Simulation summary

| Compound | Space group | System | Functional | Remark | Work function [eV] |
|---|---|---|---|---|---|
| Sc3Zr2N4 | R-3m, No. 166 | (10-11) facet, 11.0 Å thick film | HISS | - | 3.76 |
| In3Sn | Pm-3m, No. 221 | (1 1 1) facet, 13.6 Å thick film | DFT-LDA | - | 4.19 |
| CaGaAl2 | Pnma, No. 62 | (0 0 1) facet, 5.6 Å thick film | r2SCAN meta-GGA | doubtful | 3.80 |
| Sc3As2S | Immm | (010) surface, 10.7 Å film | HSE06 hybrid DFT | - | 3.34 |